Formula; Space group; Case; Theory; Remark; Result
gaseous CdBr2⁺; -; doublet, cation of: cadmium dibromide; ωB97X-D3(BJ); -; "harmonic wavenumber (mode 1 of 4 in ascending order) 45 cm-1; harmonic wavenumber (mode 2 of 4 in ascending order) 47 cm-1; harmonic wavenumber (mode 3 of 4 in ascending order) 155 cm-1; harmonic wavenumber (mode 4 of 4 in ascending order) 318 cm-1"
amorphous indium gallium oxide with an atomic In:Ga ratio of 3:1; -; "In atom (bonded to 5 O and 1 H; to 5 O without the defect; 1.97 Å from the defect) at interstitial H (charge -1; as H on metal; nearest metals In at 1.9 Å, In at 2.0 Å, Ga at 3.0 Å, In at 3.1 Å and In at 3.4 Å)"; r2SCAN; "such values missed their lab check, which had only other elements; a learned potential made the glass; usually not the lowest form at this charge; includes a lasting rearrangement of the glass"; "quadrupole coupling C_Q of ¹¹⁵In 361 MHz; field-gradient asymmetry η 0.72"
SiHN(CH₃)₂* dissociation to SiN(CH₃)₂* + H* at the (111) surface of molybdenum; -; -; RPBE//rev-vdW-DF2; not checked against measurements; reaction energy (each species adsorbed separately) -0.29 eV
the aqueous cleavage of the Mo-O bond of MoO2(OH)-OMoO2OH (a cluster model of MoO3) by HF2⁻ with NH4⁺; -; 3 further explicit waters, etchant at 1 mol/L, its parts already together, a path on which the metal first binds the new group; LC-ωPBE-D3(BJ)/SMD//B3LYP-D4; "this method missed its lab check; includes the metal's uptake of water; the metal may hold too few waters; forms with a further bridge, which can be much lower, were left out"; "Gibbs energy of the reactant complex relative to the separated reactants (25 °C) -1.0 kJ/mol; Gibbs energy of the first transition state relative to the separated reactants (Mo-F forms and H transfer, 25 °C) 16.3 kJ/mol; Gibbs energy of the intermediate relative to the separated reactants (with the bond whole and a new group other than water on the metal, 25 °C) -4.5 kJ/mol; Gibbs energy of the product complex relative to the separated reactants (25 °C) 8.2 kJ/mol"
B3 AlAs; -; Ge-on-As substitution, q = -1; PBEsol; -; "distance from Ge to Al (the 4 nearest Al) 2.42 Å; stretching force constant between Ge and Al (the 4 nearest Al) 7.2 eV/Å²"
hydroxylated α-cristobalite SiO₂(101) (4.9 OH/nm², single silanols); -; "etch step (*O)SiF3 + PF5(g) → *OPF4 + SiF4(g) (PF5 breaking the last Si-O back bond; once the site has reacted with 2 HF), simulation cell of 1.63 nm²"; transition-state theory on HSE06-D3(BJ)//r2SCAN+rVV10; r2SCAN+rVV10 missed its lab check on barriers; "log10 of the rate of crossing the barrier in s⁻¹ (from the gas at 1 Torr, per free site, 25 °C) -31.1; log10 of the rate of crossing the barrier in s⁻¹ (from the gas at 1 Torr, per free site, 250 °C) -18.7; log10 of the rate of crossing the barrier in s⁻¹ (from the gas at 1 Torr, per free site, 600 °C) -11.9; log10 of the rate constant of crossing the barrier in s⁻¹ (from the adsorbed state, 25 °C) -24.8; log10 of the rate constant of crossing the barrier in s⁻¹ (from the adsorbed state, 250 °C) -10.5; log10 of the rate constant of crossing the barrier in s⁻¹ (from the adsorbed state, 600 °C) -2.8"
ZrSiO₄ glass; -; reaction Si-O + H2O → Si-OH + H-O of one molecule with one Si-O bond, one representative site: d(Si–O) = 1.64 Å, attacked Si neighbors 4 O, leaving O neighbors 1 Si + 2 Zr, ∠Si–O–X = 113°, 132° from this bond; r2SCAN on r2SCAN+rVV10 geometries; "not checked against measurements; a learned potential made the glass; other bonds change too; the search is unsure in glasses with a metal"; energy of the molecule beside the bond before it reacts (relative to the free gas and the empty glass) -0.77 eV
gas-phase dissociative electron attachment e⁻ + Mo(NtBu)Br2 → Mo(NtBu)Br + Br⁻; -; -; r2SCAN-D4//ωB97X-D3(BJ); not checked against measurements; thermochemical threshold energy at 0 K 0.37 eV
Pca2₁ ZrO₂ with 6.25% Y on cation sites, compensated by vacancies on 1.56% of O sites; -; (001) film under 0% biaxial strain, one quasirandom Zr₃₀Y₂O₆₃ supercell, lowest of the unconstrained polarization-reversal paths found, 32 f.u. reversed; HSE06 on r2SCAN+rVV10 geometries; -; calculated band gap (at the transition state) 5.24 eV
Re on Hf's site beside a vacancy of S in free-standing monolayer 1T-HfS2; -; -; rev-vdW-DF2; such values missed their lab check; "transition level above valence band (+2/+1) 0.21 eV; transition level below conduction band (+2/+1) 1.01 eV; transition level relative to the vacuum level (+2/+1) -6.31 eV; transition level above valence band (+1/0) 0.54 eV; transition level below conduction band (+1/0) 0.68 eV; transition level relative to the vacuum level (+1/0) -5.98 eV"
InGaZnO₄ in the amorphous phase; -; Ga atom (bonded to 5 O at 1.85 to 2.12 Å), defect-free, melt-quenched sample 3; HSE06 on r2SCAN geometries; "such values missed their lab check; a learned potential made the glass"; quadrupole coupling C_Q of ⁷¹Ga 17.3 MHz
β-Si₃N₄; #176; Os-on-Si substitution, spin-polarized, total moment 2 μB at charge state +2 and 1 μB at charge state +1; r2SCAN + one-dimensional multiphonon theory with HSE06 coupling; "the spin is unsure; one charge would lose its carrier to a band; such values missed their lab check badly, and real capture can be far faster"; direct multiphonon capture cross-section at 300 K (hole capture at charge +1) 4.7e-24 cm²
clean α-Al₂O₃(0001) surface; -; "surface Al atom (bonded to 3 O, and to N of the adsorbate; 0.3 Å above the adsorbate-free surface's top heavy atom) beside intact adsorbed N2H4, at a coverage of 0.73/nm²"; r2SCAN+rVV10; -; "shortest bond length Al-O 1.71 Å; longest bond length Al-O 1.72 Å; bond length Al-N (to the adsorbate) 1.96 Å"
clean Pt(111) surface; -; "tetrakis(dimethylamido)hafnium adsorbed on a full inhibitor layer of aniline (bound by aniline → aniline*; 1.8 per nm²), less one molecule per cell,, at a gas pressure of 10 Pa, in a 1.67 nm² simulation cell"; transition-state theory on optB88-vdW//r2SCAN+rVV10; "not checked against measurements; with estimated vibrations"; log10 of the equilibrium fractional coverage by the intact molecule, ignoring reactions (250 °C) 0.0
gaseous Nb(OMe)2; -; name: dimethoxoniobium; ωB97M-V without VV10//ωB97X-D3(BJ); -; dipole moment 0.02 D
Ge(001)-(2×1) slab with the remaining surface sites passivated by hydrogen; -; band of the umbrella of GeH3 bonded to Ge (one mode per cell) at the reacting site before the step GeH3* → GeH* + H2(g) (at the two atoms of one dimer (Ge-GeH3 and Ge-H)), in-plane cell area of 2.6 nm²; PBEsol; -; harmonic wavenumber 728 cm-1
Cu(111) (one adatom); -; reaction Cu(CH3COO)* + CH3COOH(g) → Cu(CH3COO)2* + 0.5 H2(g) at the added Cu atom (originally bonded to 3 Cu), surface area of 1.37 nm² per cell; RPBE//r2SCAN+rVV10; not checked against measurements; reaction energy of the ligand's uptake 0.43 eV
gaseous SiF3(dmae); -; name: (2-dimethylaminoethoxy)trifluorosilane; binary-encounter-Bethe (BEB) theory on Hartree-Fock orbitals with an ωB97M-V threshold; not checked against measurements; "peak total electron-impact ionization cross section 17.3 Å²; electron energy at the peak of the ionization cross section 96 eV"
bare Cu(111) compared with AlN(0001) terminated on its top Al atoms by NH₂ (three sites in four) and NH₃ (one site in four); -; "initial uptake of HfCl4 after the inhibitor 3-hexyne (100 Pa; a full layer wherever it stays), gas-phase precursor at a pressure of 10 Pa"; transition-state theory on rev-vdW-DF2//r2SCAN+rVV10 (no better than guessing on published processes); "this method missed its lab check on sticking probabilities; first steps on ideal surfaces, not a film's selectivity; the limits are for a further step that takes 1 s or no time; this approach missed its lab check on selectivity; uptake on Cu(111) is rough"; "lower limit of log10 of the uptake rate on Cu(111) over that on AlN (150 °C) -8.0; lower limit of log10 of the uptake rate on Cu(111) over that on AlN (250 °C) -12.0; lower limit of log10 of the uptake rate on Cu(111) over that on AlN (350 °C) -8.9; upper limit of log10 of the uptake rate on Cu(111) over that on AlN (150 °C) 0.8; upper limit of log10 of the uptake rate on Cu(111) over that on AlN (250 °C) -0.9; upper limit of log10 of the uptake rate on Cu(111) over that on AlN (350 °C) 2.1"
H interstitial in amorphous In-Ga-Zn-O (In:Ga:Zn = 2:1:3); -; number of atoms: 162, sample index: 3; HSE06 (relaxed in HSE06) + transition-state theory with r2SCAN prefactors; "a learned potential made the glass; the activation energy is too high, to judge by measurements"; "activation energy of the defect's diffusivity (charge +1, 100 to 400 °C) 1.21 eV; log10 of the diffusivity's Arrhenius prefactor in cm²/s (charge +1, 100 to 400 °C) -1.2"
cleavage of the Hf–O bond by H₂O₂ (O–O bond retained) in water for the Hf(OH)₂F-OHf(OH)₃ cluster model of HfO₂; -; 3 additional explicit waters, etchant concentration 1 mol/L, via initial coordination of the entering group to the metal; ωB97M-V/SMD//B3LYP-D4; "this method missed its lab check; no saddle was found, so a constrained structure stands in for it; includes the metal's uptake of water; the metal may hold too few waters; forms with a further bridge, which can be much lower, were left out"; Gibbs energy of the first transition state relative to the separated reactants (Hf-O forms, 25 °C) -48.9 kJ/mol
amorphous Ta₂O₅ with 4.7 OH per 100 Å² of surface; -; "reaction [C5H7O2]* + Ru(EtCp)2 → EtCp* + [C5H7O2]Ru(EtCp)* (Ru(EtCp)2 = bis(ethylcyclopentadienyl)ruthenium) at a full inhibitor layer of acetylacetone (enol) (bound by Hacac + OH* → C5H7O2* + H2O; 3.1 per nm²), A = 1.27 nm² per cell"; ωB97M-V//r2SCAN+rVV10; "not checked against measurements; a higher saddle may lie on the way; from a constrained structure, not a true saddle; one patch of a glass that a learned potential made; the constraint may raise the top; the slab has a lower form"; transition-state energy (relative to the separated reactants) 3.59 eV
aqueous-phase oxidation of SiH₂(OH)-Ge(GeH₃)₃ (a model cluster for SiGe) with H₂O₂ at the Si-Ge bond; -; with 3 extra water molecules treated explicitly, 1 mol L⁻¹ etchant, oxidation via a multistep mechanism; ωB97M-V/SMD//B3LYP-D4; "this method missed its lab check; the change with temperature is unreliable; ωB97M-V's barriers for Ge and SiGe are far above those from measured etch rates"; "Gibbs energy barrier at 80 °C (largest rise from the reactants or any minimum reached first) 98.2 kJ/mol; log10 of the Eyring rate per bond in s⁻¹ (80 °C, 1 mol/L of etchant) -1.7"
La_Hf + V_O complex at the (010)-plane 180° domain wall in Pca2₁ orthorhombic HfO₂; -; Pbca-like DW, reversed tetragonal mode, in-register polar layers, q = +1, pair at nonpolar parent positions (0, 0, 0) and (0.25, -0.25, 0.25), O site (CN = 3), A_DW = 53 Å² per pair; PBEsol on r2SCAN+rVV10 geometries; "not checked against measurements; the defect's form is only metastable; uncorrected for its images' field, which can attract the wall"; size of its energy difference between the two domains 0.286 eV
gas-phase reaction Zn(C2H5)F → ZnHF + C2H4; -; -; CCSD(T)//PBE0-D3(BJ); the same calculation in ωB97M-V missed its lab check on main-group barriers; activation enthalpy at 298 K (one step) 227.4 kJ/mol
the gas-phase ion-pair formation e⁻ + CoCp(CO)(NH3) → CoCp(CO)⁻ + NH3⁺ + e⁻; -; -; ωB97M-V//ωB97X-D3(BJ); "not checked against measurements; a ground state's spin is unsure; spin-contaminated"; thermochemical threshold energy at 0 K 9.83 eV
gas-phase reaction SnCl3(NHiPr) → SnCl3 + NHiPr; -; -; ωB97M(2)//PBE0-D3(BJ); not checked against measurements; bond dissociation enthalpy at 298 K 290.2 kJ/mol
O-modified Cl:Si₀.₅Ge₀.₅(100)-(2×1) (6.5 O adsorbed per nm², initially one Cl per dimer atom); -; surface area of 1.23 nm² per cell; HSE06//r2SCAN+rVV10; "a rebuilt layer, which a real surface needn't reach; one random arrangement of the alloy; r2SCAN+rVV10 missed its lab check on level shifts"; "highest occupied level of the slab's upper half (relative to vacuum) -6.38 eV; lowest unoccupied level of the slab's upper half (relative to vacuum) -4.51 eV"
single Rh atom on freestanding h-BN monolayer with a 21.8° tilt grain boundary of pentagon-heptagon (5-7) pairs containing N-N bonds; -; -; RPBE on r2SCAN+rVV10 geometries; the same calculation in r2SCAN+rVV10 missed its lab check; "binding energy (at its deepest site, against the free atom, positive if bound) 1.56 eV; energy relative to an adatom on the pristine sheet (at its deepest site) -0.97 eV"
gas-phase dissociative ionization e⁻ + 2-C5F8 → CF3CF2CCCF2 + F⁺ + 2 e⁻; -; parent molecule: octafluoro-2-pentyne; B2GP-PLYP-D3(BJ)//ωB97X-D3(BJ); this method's mean absolute error is over its lab check's limit; thermochemical threshold energy at 0 K 22.23 eV
Si-terminated fluorite NiSi2(111) / C11b WSi2(110) junction; -; ordered bottom → top, 4:3 lateral supercell, strained ≤1.6%, close-packed directions in parallel; r2SCAN; "this method missed its lab check; an idealized interface"; work of adhesion (between the lower NiSi2 and the upper WSi2) 2.16 J/m²
SiH3 adsorbed on bare W(110); -; coverage 0.88 per nm², intact; r2SCAN+rVV10; partly dissociated, with a bond stretched by over 18%; "deformation energy of the surface 0.18 eV; deformation energy of the adsorbate 1.20 eV; interaction energy of the deformed adsorbate and surface -5.71 eV; nonlocal dispersion term of the adsorption energy -0.27 eV; zero-point energy change on adsorption 0.06 eV; highest harmonic wavenumber of the adsorbate 2204 cm-1"